Relaxed structures from a DFT study of the reaction ScI3* + H* → ScI2* + HI* on Al/Sc-terminated Al3Sc(111) precovered with 10.3 H per nm²

They can include metastable forms and reference structures, such as a clean host or a free molecule. Learned potentials proposed many of the starting structures, and made any amorphous part.

A slab (Al48H12Sc16), relaxed in rev-vdW-DF2 with the first 32 atoms held:
76
Lattice="11.5808 0 0 -5.7904 10.0292 0 0 0 25" pbc="T T F"
Sc 0 0 6
Al 2.895 0 6
Sc 5.79 0 6
Al 8.686 0 6
Al -1.448 2.507 6
Al 1.448 2.507 6
Al 4.343 2.507 6
Al 7.238 2.507 6
Sc -2.895 5.015 6
Al 0 5.015 6
Sc 2.895 5.015 6
Al 5.79 5.015 6
Al -4.343 7.522 6
Al -1.448 7.522 6
Al 1.448 7.522 6
Al 4.343 7.522 6
Al 1.448 0.836 8.364
Al 4.343 0.836 8.364
Al 7.238 0.836 8.364
Al 10.133 0.836 8.364
Sc 0 3.343 8.364
Al 2.895 3.343 8.364
Sc 5.79 3.343 8.364
Al 8.686 3.343 8.364
Al -1.448 5.85 8.364
Al 1.448 5.85 8.364
Al 4.343 5.85 8.364
Al 7.238 5.85 8.364
Sc -2.895 8.358 8.364
Al 0 8.358 8.364
Sc 2.895 8.358 8.364
Al 5.79 8.358 8.364
Sc 2.904 1.686 10.634
Al 5.805 1.661 10.745
Al 1.461 4.203 10.719
Al 4.353 4.202 10.739
Al 2.874 6.676 10.699
Al -1.412 9.211 10.716
Al 1.462 9.154 10.749
Al 4.34 9.191 10.726
Al 0 1.661 10.77
Sc 8.683 1.673 10.792
Al -1.433 4.191 10.785
Al 7.267 4.205 10.752
Al -2.882 6.708 10.791
Sc -0.009 6.689 10.75
Sc 5.785 6.697 10.787
Al -4.348 9.207 10.774
Al 4.309 2.49 12.95
Al 2.94 0.018 12.997
Al 8.684 0.018 13.005
Al 1.484 2.534 12.998
Al 4.229 7.51 12.993
Sc 2.933 5 13.148
Sc 5.851 0.037 13.188
Sc 11.555 0.006 13.217
Al -1.411 2.567 13.191
Al 7.184 2.58 13.168
Sc -2.89 5.039 13.16
Al 0.03 4.952 13.209
Al 5.794 4.969 13.173
Al 1.405 7.415 13.22
Al -4.312 7.557 13.189
Al -1.481 7.594 13.199
H 1.633 0.949 14.039
H 4.225 0.977 14.043
H 4.104 9.146 14.022
H 1.669 9.154 14.039
H 2.957 3.154 14.061
H -1.343 5.937 14.146
H 8.681 3.261 14.161
H 7.134 5.917 14.159
H 6.726 1.457 14.371
H 10.673 1.463 14.398
H 4.571 5.215 14.358
H 6.535 8.526 14.4
